DFT results

Q: What does detailed balance with unit sticking on optB88-vdW//rev-vdW-DF2 give for MoF6 adsorbed on Mo(110) (remark: the same calculation in rev-vdW-DF2 missed its lab check on binding energies; an adsorbed state has a lower form, perhaps behind a barrier)?
A: The log10 of the desorption rate constant in s⁻¹ (200 °C) is -14.0, the log10 of the desorption rate constant in s⁻¹ (300 °C) is -9.0 and the log10 of the desorption rate constant in s⁻¹ (400 °C) is -5.4.